In experiments on CdDyCsSe3 (Cmcm), the band gap is 2.51 eV (single crystal, (001) face). We ran HSE06 on CdDyCsSe₃ [Cmcm] (remark: 4f levels left out) and found that its theoretical band-gap energy is 3.12 eV. We ran r2SCAN on the point defect Bᵢ in Ga₈CuSc₂ [P4/mmm] and found that its binding energy of a single interstitial B atom is -1.77 eV, its relaxation volume of one B interstitial is 17.0 Å³ and its change in total magnetic moment of the cell on adding one B atom is 0.00 Bohr magnetons. We ran HSEsol on In5As3Se3 [Pmm2] and found that its E_f is -0.46 eV per atom. When NiBaTeO₆ (112̄1) [P312] (no spin) is calculated with r²SCAN+U (remark: may be polar), the surface formation energy is 1.08 J m⁻². We ran r2SCAN on Ti4CO [P-3m1] and found that its E_f is -1.31 eV per atom. We ran r2SCAN on TbCuOS [P4/nmm] and found that its B0 is 101 GPa. When ScLi₃Cl₆ [C2] is calculated with r2SCAN, the net magnetic moment μ is 0.00 μB per atom. When K2(NO2)(NO3) [P1] is calculated with r²SCAN+rVV10, the E_f is -1.06 eV per atom. We ran r²SCAN, against HSE06's band edges on Sb on S's site in Ag2Al2Se3S [C2] and found that its donor depth below Ec is 1.90 eV, its acceptor level above the VBM is 1.62 eV and its deepest defect transition level, from the nearer of the VBM and CBM is 0.88 eV. When Ti₂Zr₃Ge₃ (101̄1) [P6₃/mcm] is calculated with r2SCAN, the workfunction is 3.41 eV. When the point defect Mgᵢ in Mo₅B₃ [I4/mcm] is calculated with r2SCAN, the change in total magnetic moment of the cell on adding one Mg atom is 0.00 Bohr magnetons. We ran r²SCAN+rVV10 on UAgF₆ (103) [P4₂/mcm] (remark: perhaps lowered by a distortion) and found that its surface formation energy is 0.35 J m⁻².